DFT results

We ran r²SCAN on SnSi5N8 (#6) and found that its average volume per atom is 11.3 Å³/atom.
When rock-salt ScN (-1.5% biaxial strain in the (110) plane) is calculated with optB88-vdW, the theoretical energy band gap is 0.00 eV. Experimentally, unstrained ScN (Fm-3m) has a band gap of 0.9 eV.
We ran LDA on Ti3Rh (#63) and found that its ΔEf is -0.47 eV atom⁻¹.
We ran PET-OMat-S (machine-learned potential) on PdAu2In (P4/mmm) and found that its Hill-averaged shear modulus GH is 25.86 GPa, its Young's modulus (Voigt–Reuss–Hill average) is 72.49 GPa, its stiffness matrix element C11 is 147.0 GPa, its stiffness matrix element C12 is 113.2 GPa, its stiffness matrix element C13 is 109.7 GPa and its stiffness matrix element C33 is 147.4 GPa.
When NaPbIrH6 (#156) is calculated with DD-RSH-CAM, the theoretical energy band gap is 3.43 eV.
We ran GGA-PBEsol on AlZn2SbSO5 (#1) and found that its lowest zone-centre optic mode frequency (negative when imaginary) is 72.35 cm-1.
We ran LDA on C (#227) (+3.38% shear strain between [001] and [110]) and found that its lowest zone-centre optic mode frequency (negative when imaginary) is 1279 cm-1, its ε∞ (isotropic average) is 5.784 and its long-wavelength refractive index n∞ averaged over polarisation directions is 2.405. As measured, unstrained C (diamond, Fd-3m) has an electronic permittivity of 5.7 (from n squared) and a refractive index of 2.42 (average index).
We ran HSE on Zn3In2O6 (#160) (+1.5% biaxial strain in the (0001) plane) and found that its theoretical direct band gap is 2.256 eV, its E(ε) − E(0) is 5.261 meV atom⁻¹ and its mean biaxial stress (tension positive) is 4.268 GPa. When unstrained Zn3In2O6 (lamellar, wurtzite-type ZnO slabs interspersed with InO3 lamella, R-3m) is measured, the band gap is 2.6 eV.
We ran PBEsol+DMFT on Zr7Mo (P4/mmm) (on the lattice of Ta7Mo) and found that its largest persistent d-electron local moment in the paramagnet is 0.149 μ_B, its highest instantaneous on-site magnetic moment of the d electrons is 1.748 μ_B and its quasiparticle mass enhancement 1/Z is 1.019.
When Ge2Se3 (#148) is calculated with rVV10 (remark: without LO-TO splitting), the ω_max(Γ) is 175 cm-1.
When CdSnS2 (#12) (+1.2% biaxial strain in the (001) plane) is calculated with CHGNet 0.3.0 (machine-learned potential), the lowest zone-centre optic mode frequency (negative when imaginary) is -125.5 cm-1.
When Be2Zn3CdSe3STe2 (#1) is calculated with HSE, the electron effective mass is 0.17 m0.
We ran GGA-PBEsol on TiMo (#65) and found that its bulk modulus B0 is 190 GPa.
When CsYSeTe (R3m) is calculated with HSE06+BSE, the binding energy Eb of the lowest-energy direct exciton is 0.319 eV.
We ran r²SCAN on MgMnPd4Au2N2 (#139) (remark: not the ground state) and found that its net magnetic moment μ is 0.37 Bohr magnetons per atom.
We ran GGA-PBEsol on K2SrSnTe4 (#121) and found that its theoretical direct band gap is 0.825 eV.
When NaLiCdI4 (P2/m) is calculated with r²SCAN+D3(BJ)-ATM, the ΔEf is -1.33 eV atom⁻¹.
When HfSnS4 (#164) (+1.5% biaxial strain in the (0001) plane) is calculated with r²SCAN+D3(BJ), the out-of-plane strain normal to (0001) is -0.863 %.
We ran r²SCAN-L on HfTi2C2 (#166) (remark: doubtful: it includes the strain energy of another functional's geometry) and found that its ΔEf is -0.86 eV atom⁻¹.
When BeTe (Fm-3m) is calculated with HSE (remark: doubtful: it includes the strain energy of another functional's geometry), the total energy per atom referenced to the zinc-blende (B3) structure is 585.6 meV atom⁻¹.
We ran GGA-PBEsol on Ti3TaCN3 (#123) and found that its stiffness matrix element C33 is 687.1 GPa, its stiffness matrix element C44 is 171.4 GPa, its VRH Poisson's ratio is 0.224, its longitudinal wave velocity of the polycrystalline aggregate is 8.569 km s⁻¹, its polycrystalline transverse sound velocity is 5.110 km s⁻¹ and its Debye characteristic temperature from elastic data is 787.9 K.
When GaAl4SbAs4 (#44) (at 6 GPa) is calculated with PET-OMAD-S (machine-learned potential) (remark: without LO-TO splitting), the ω_max(Γ) is 396 cm-1.
We ran HISS on LaFe2SiP (#107) and found that its density of states N(E) averaged over approximately EF ± 0.2 eV is 0.358 states/eV per atom.
When Ag3AlGa2O6 (#12) is calculated with HSE, the electron effective mass is 0.27 m0.